Simulation summary

* I6Mg2Mn [P-31m, No. 162], atomically thin sheet, 2 layers: HISS calculated band gap 4.50 eV